Within PBEsol, Ag_Mg in ordered Mg0.25Cd0.75O [Amm2, no. 38] (sublattice concentration 1/4) is found to have a total magnetic moment per cell of 1 Bohr magnetons and a max. atomic spin moment m_s of 0.274 Bohr magnetons.
Within PBE, B1 yttrium antimonide is found to have an electronic DOS in a window of about ±0.4 eV centered on the Fermi energy of 0.156 states/eV per atom.
Ag2Al5 [R-3m, no. 166] was studied in PBE, where its electronic DOS in a window of about ±0.4 eV centered on the Fermi energy equals 0.354 states/eV per atom.
the SnSi2(11-20) surface [P3m1, no. 156] (H-terminated 6.2 Å slab) was studied in PBEsol, where its IP equals 4.75 eV.
Within MACE-MPA-0 (machine-learned potential), ordered InAl0.5Ga0.5O3 [R3, no. 146] is found to have a Hill shear modulus of 81.32 GPa, an E_VRH of 210.1 GPa, a highest Gamma-point phonon wavenumber of the calculated cell of 628.1 1/cm, an energy of mixing ΔE_mix (reference states: InAlO3 and InGaO3, both in space group R3c) of 2.117 meV per atom, a Hill-averaged Poisson ratio of 0.291 and a v_L (polycrystal) of 6.582 km/s.
Within PBEsol0, HfTi3O8 [P2/m] is found to have a calculated maximum bandgap in the neighbourhood of the Fermi energy of 4.268 eV and a calculated ε(lowest unoccupied) − ε(highest occupied) of 4.268 eV.
A freestanding sheet of ordered MoS1.5Se0.5 [C2/m, no. 12] (1-layer) was studied in rev-vdW-DF2 (remark: doubtful), where its IP equals 5.75 eV.
In_Zn (site 2 of 2) in BeZn2S3 [P3m1, no. 156] (In doping level: 25%) was studied in r2SCAN (remark: doubtful: the moment doesn't fit the electron count, so bands are partly filled on this k-mesh), where its total magnetic moment per cell equals 0.819 Bohr magnetons and its max. atomic spin moment m_s equals 0.191 Bohr magnetons.